Computed values

1. Ni₂Rh [P2₁/m, monoclinic]: r2SCAN meta-GGA formation energy from the elements 0.02 eV/atom
2. wolframite-type MnMoO4 [P2/c]: r2SCAN+U formation energy from the elements -2.07 eV/atom [expt.: MnMoO4 (C2/m): formation enthalpy -284.8 kcal/mol, or -2.058 eV/atom (298 K, solution calorimetry)]
3. Sc₄PdGe₃ [Pmm2, orthorhombic]: r2SCAN meta-GGA formation energy from the elements -0.87 eV/atom
4. Sr₄Zn₃Ga [Pmm2, orthorhombic]: r2SCAN meta-GGA formation energy from the elements -0.26 eV/atom